Calculated properties

Ba6Sb2PI3 [C2/m] / r2SCAN+rVV10 / ⟨q_Bader⟩(Ba): 1.35 e / ⟨q_Bader⟩(Sb): -1.84 e / ⟨q_Bader⟩(P): -1.92 e / ⟨q_Bader⟩(I): -0.83 e
CsPr(SO4)2 [Pnna] / r²SCAN / ⟨q_Bader⟩(Cs): 0.93 e / ⟨q_Bader⟩(Pr): 2.39 e / ⟨q_Bader⟩(S): 4.07 e / ⟨q_Bader⟩(O): -1.43 e
C30H16CuN6O2 [P-1] / r2SCAN+rVV10 / ⟨q_Bader⟩(Cu): 1.12 e / ⟨q_Bader⟩(C): 0.25 e / ⟨q_Bader⟩(O): -1.18 e / ⟨q_Bader⟩(N): -1.28 e / ⟨q_Bader⟩(H): 0.10 e
Cs2LiMoF6 [Fm-3m] / r2SCAN+U / ⟨q_Bader⟩(Cs): 0.91 e / ⟨q_Bader⟩(Li): 0.94 e / ⟨q_Bader⟩(Mo): 2.14 e / ⟨q_Bader⟩(F): -0.82 e
Fe3Co [P4/nmm] / r²SCAN / ⟨q_Bader⟩(Fe): 0.04 e / ⟨q_Bader⟩(Co): -0.13 e
C19H38O7 [P1] / r2SCAN+rVV10 / ⟨q_Bader⟩(C): 0.11 e / ⟨q_Bader⟩(H): 0.17 e / ⟨q_Bader⟩(O): -1.22 e
LaYAg2Bi4 [P4mm] / r2SCAN+rVV10 / ⟨q_Bader⟩(La): 1.45 e / ⟨q_Bader⟩(Y): 1.66 e / ⟨q_Bader⟩(Ag): -0.26 e / ⟨q_Bader⟩(Bi): -0.65 e
ScAg2In [P63/mmc] / r²SCAN / ⟨q_Bader⟩(Sc): 1.59 e / ⟨q_Bader⟩(Ag): -0.83 e / ⟨q_Bader⟩(In): 0.08 e
SrMg2Ag3 [P6/mmm] / r²SCAN / ⟨q_Bader⟩(Sr): 1.34 e / ⟨q_Bader⟩(Mg): 1.37 e / ⟨q_Bader⟩(Ag): -1.36 e
Cs2EuAt4 [I4/mmm] / r2SCAN+rVV10 / ⟨q_Bader⟩(Cs): 0.84 e / ⟨q_Bader⟩(Eu): 1.39 e / ⟨q_Bader⟩(At): -0.77 e
SrMg6In6 [Immm] / r²SCAN / ⟨q_Bader⟩(Sr): 1.33 e / ⟨q_Bader⟩(Mg): 1.38 e / ⟨q_Bader⟩(In): -1.60 e
LuInF6 [Fm-3m] / r²SCAN / ⟨q_Bader⟩(Lu): 2.40 e / ⟨q_Bader⟩(In): 2.26 e / ⟨q_Bader⟩(F): -0.78 e
RaAgAmSe3 [Cmcm] / r2SCAN+rVV10 / ⟨q_Bader⟩(Ag): 0.15 e / ⟨q_Bader⟩(Ra): 1.50 e / ⟨q_Bader⟩(Am): 1.62 e / ⟨q_Bader⟩(Se): -1.09 e
YPtSb [F-43m] / r²SCAN / ⟨q_Bader⟩(Y): 1.76 e / ⟨q_Bader⟩(Pt): -1.50 e / ⟨q_Bader⟩(Sb): -0.27 e
CdFe3(CO3)4 [P1] / r2SCAN+U / ⟨q_Bader⟩(Cd): 1.44 e / ⟨q_Bader⟩(Fe): 1.56 e / ⟨q_Bader⟩(C): 2.39 e / ⟨q_Bader⟩(O): -1.31 e
Zr3GeO8 [I-42m] / r²SCAN / ⟨q_Bader⟩(Zr): 2.71 e / ⟨q_Bader⟩(Ge): 2.49 e / ⟨q_Bader⟩(O): -1.33 e
Rb2KWO3F3 [Fmm2] / r²SCAN / ⟨q_Bader⟩(Rb): 0.90 e / ⟨q_Bader⟩(K): 0.87 e / ⟨q_Bader⟩(W): 3.12 e / ⟨q_Bader⟩(O): -1.15 e / ⟨q_Bader⟩(F): -0.79 e
YCuBC [P4/nmm] / r²SCAN / ⟨q_Bader⟩(Y): 1.88 e / ⟨q_Bader⟩(Cu): 0.00 e / ⟨q_Bader⟩(B): 0.46 e / ⟨q_Bader⟩(C): -2.33 e
CaVMnP2 [I-4m2] / r²SCAN / ⟨q_Bader⟩(Ca): 1.46 e / ⟨q_Bader⟩(V): 1.06 e / ⟨q_Bader⟩(Mn): 0.59 e / ⟨q_Bader⟩(P): -1.56 e
MgGaAlTe3Se [P1] / r2SCAN+rVV10 / ⟨q_Bader⟩(Mg): 1.61 e / ⟨q_Bader⟩(Ga): 0.80 e / ⟨q_Bader⟩(Al): 2.05 e / ⟨q_Bader⟩(Te): -1.07 e / ⟨q_Bader⟩(Se): -1.26 e
Ti6GeC3 [P21/m] / r²SCAN / ⟨q_Bader⟩(Ti): 1.32 e / ⟨q_Bader⟩(Ge): -1.55 e / ⟨q_Bader⟩(C): -2.13 e
Na5Fe3F14 [P4/mnc] / r2SCAN+U / ⟨q_Bader⟩(Na): 0.92 e / ⟨q_Bader⟩(Fe): 2.14 e / ⟨q_Bader⟩(F): -0.79 e
Mg3PtIn3 [P63/mmc] / r²SCAN / ⟨q_Bader⟩(Mg): 1.50 e / ⟨q_Bader⟩(Pt): -3.43 e / ⟨q_Bader⟩(In): -0.35 e
Sc4RhGa2Al [R-3m] / r²SCAN / ⟨q_Bader⟩(Sc): 1.44 e / ⟨q_Bader⟩(Rh): -2.01 e / ⟨q_Bader⟩(Ga): -1.32 e / ⟨q_Bader⟩(Al): -1.13 e